Simulation summary

Y4Hf3O12 (P-1), (111) surface; DFT (r2SCAN); adsorption energy of whole H2 in r2SCAN -0.11 eV
WTa2CsTeSe3S2(100) slab (#38); DFT (r2SCAN); adsorption energy of whole H2 in r2SCAN -0.07 eV
ordered MgSn0.5Ge0.5P2(100) slab (#82); DFT (r2SCAN); adsorption energy of whole H2 in r2SCAN -0.10 eV
Al17ZnTiAs19(2-53) slab (#1); DFT (r2SCAN); adsorption energy of whole H2 in r2SCAN -0.41 eV
Mg8TiHg7 (P4mm), (108) surface; DFT (r2SCAN); adsorption energy of whole H2 in r2SCAN -0.33 eV
Nb3Si5As(001) slab (#5); DFT (r2SCAN); adsorption energy of whole H2 in r2SCAN -0.54 eV
SnZnRhLi(111) slab (#216); DFT (r2SCAN); adsorption energy of whole H2 in r2SCAN -0.15 eV
Pd6Ge2Bi (P-62m), (0001) surface; DFT (r2SCAN); adsorption energy of whole H2 in r2SCAN -0.12 eV